First-principles data

With r2SCAN+rVV10, we obtain for CuF₃ in C2/m (-2.4% isotropic strain within the (001) plane) a volume of 11.4 Å³ per atom.

With r2SCAN meta-GGA, we obtain for Ti₄GaC₂As in P6̄m2 a phonon-limited resistivity at 300 K of 33.8 μΩ cm.

With r2SCAN+rVV10, we obtain for ScNbMoGa in P4mm (-0.5% isotropic strain within the (110) plane) a volume of 17.4 Å³ per atom.

Calculations on γ-H₄NI with PBEsol+D3(BJ) yield a formation energy of -0.65 eV per atom. Experiment gives H4NI (Fm-3m) a formation enthalpy of -201.4 kJ/mol (298 K).

Calculations on Fe₂Co₄NiPtB₄ in Amm2 with r2SCAN meta-GGA (remark: doubtful: the cell and its end members may not have kept one structure) yield an energy of mixing from FeCo2NiB2 and FeCo2PtB2 in the Fmm2 structure of -6.697 meV/atom.

With DFT (PBEsol), we obtain for ordered AlP₀.₂₅As₀.₇₅ in P4̄m2 a hole mass (harmonic mean over directions) of 0.280 m_e, a shear modulus (Hill average) of 40.91 GPa, a Young's modulus (Hill average) of 104.0 GPa, an elastic constant C11 of 138.8 GPa and an elastic constant C12 of 31.75 GPa.

With SevenNet-0 (machine-learned potential), we obtain for FeSi-type PtAl (+1.5% shear deformation between [110] and [001]) (remark: without LO-TO splitting) a highest zone-center phonon of 301 cm⁻¹.

Calculations on ordered Ba₀.₁₂₅Sr₀.₈₇₅Si₂ in Pm with DFT (PBEsol) yield a lattice constant a of 8.544 Å, a lattice constant b of 6.399 Å, a lattice constant c of 10.98 Å, a density of 3.319 g/cm³, a mean distance to the nearest neighbour of 2.673 Å and a β of the conventional cell of 90.16 °.

With DFT (PBEsol), we obtain for ZnGa₂GeN₄ in I4̄2m (+1.5% isotropic strain within the (001) plane) a volume of 11.5 Å³ per atom.

Calculations on Ti₃SeS₅ in R3 with optPBE-vdW yield a formation energy of -1.43 eV per atom.

Calculations on SiGeN₂O in P1 (+0.75% isotropic strain within the (001) plane) with LMBJ yield a computed band gap of 5.13 eV.

With r2SCAN meta-GGA, we obtain for Al₂NP in Pmn2₁ a volume of 14.7 Å³ per atom.

With rVV10, we obtain for FeAs₂O in Pmc2₁ ([100] axis strained uniaxially by -3.6%) a volume of 19.2 Å³ per atom.

With DD-PBE0, we obtain for wolframite-type InVO4 in P2/c a computed band gap of 3.01 eV.

Calculations on Nb₆TiPt in Pm3̄ with PET-OMat-S (machine-learned potential) yield a volume of 17.9 Å³ per atom.

With DFT (PBEsol), we obtain for Y₂InCu₃O₆ in C2/m (at a pressure of 8 GPa) a volume of 13.8 Å³ per atom.